DFT results

| crystal | space group | case | method | remark | computed Eg [eV] |
|---|---|---|---|---|---|
| Ga2AlPAs2 | Imm2 | - | DFT-PBEsol | - | 1.27 |
| ScIr2Al | Fm-3m | on the lattice of ScIr2Cd | WC | - | 0.00 |
| ordered Mg0.5Cd0.5B2 | Pmma | - | DFT (r2SCAN) | - | 0.00 |
| C5H8F4N2O | C2/c | at 1.5 GPa | HSE06+D3(BJ) | - | 6.39 |
| AgCu2O4 | Imma | -0.5% biaxial strain in the (010) plane | DFT-PBEsol | - | 0.00 |
| Mn2Fe5Ni3 | P2/m | - | DFT-PBEsol | doubtful | 0.00 |
| ZnGeF6 | P-31c | - | DFT (r2SCAN) | - | 5.34 |
| Ge3Si4C3 | Cm | at 12 GPa | r2SCAN+rVV10 | - | 0.00 |